First-principles data

barium strontium vanadium oxide BaSrV<sub>2</sub>O<sub>7</sub> (space group C2) / DFT (PBEsol) (remark: doubtful) / electron band mass: 2.47 m_0
AsPTe<sub>3</sub> (space group Cm) / HSE06+D3(BJ) / ΔE<sub>mix</sub> vs. C2/m As<sub>2</sub>Te<sub>3</sub> and C2/m P<sub>2</sub>Te<sub>3</sub>: 6.642 meV atom⁻¹
barium zinc oxide Ba<sub>2</sub>ZnO<sub>3</sub> (space group Cmc2<sub>1</sub>) / PET-OMat-S (machine-learned potential) / lowest optical phonon frequency at Γ (imaginary shown as negative): 75.78 cm-1
chalcopyrite CuBSe<sub>2</sub> (space group I-42d), biaxial ε<sub>∥</sub> = -3%, (100) plane / hybrid DFT (HSE06) (remark: without LO-TO splitting) / ω<sub>max</sub>(Γ): 637 cm-1